1. CuLaTe$_{2}$ (P2$_{1}$/c, monoclinic): HSE06 hybrid DFT calculated minimum direct band gap 1.27 eV